First-principles data

ordered PbS0.4Se0.6 (I4/mmm)
functional: PBEsol
bulk modulus K: 56 GPa

CoAg (P-6m2)
functional: PBE
bulk modulus K: 127 GPa

Ga2CS (R3m)
functional: PBEsol
bulk modulus K: 97 GPa

KCl (Pm-3m)
functional: PBE+D3(BJ)
bulk modulus K: 23 GPa
experimental value: bulk modulus = 28.7 GPa (8-coordinate, high-pressure phase)

ordered Sc0.5Al0.5N (P4/mmm)
functional: PBE
bulk modulus K: 213 GPa

L12 Cu3Pt
functional: MACE-MPA-0 (machine-learned potential)
bulk modulus K: 154 GPa

corundum-type In2O3 (R-3c)
functional: MACE-MPA-0 (machine-learned potential)
bulk modulus K: 152 GPa
experimental value: bulk modulus = 215.1 GPa (hexagonal)

Y2TaNbO8 (P1)
functional: PBEsol
bulk modulus K: 157 GPa

TlAg (Pm-3m)
functional: PBE
bulk modulus K: 41 GPa

NiAgCu2 (P4mm)
functional: EAM (force field)
remark: doubtful: it relaxed to a cell whose proportions differ from the given one's by over 8%
bulk modulus K: 113 GPa

Ni3In2Bi2 (C2/m)
functional: SevenNet-0 (machine-learned potential)
bulk modulus K: 84 GPa

TaW2MoN4 (P3m1)
functional: PET-MAD-S 1.6 (machine-learned potential)
bulk modulus K: 296 GPa